First-principles data

crystal & case & method & remark & net spin moment of the cell [μB] & largest spin moment on one atom [μB] \\
\hline
stannite-type Cu2ZnSiSe4 & substitutional indium impurity at the zinc site, 1 in every 4 substituted & hybrid DFT (HSE06) & doubtful & 0.500 & 0.158 \\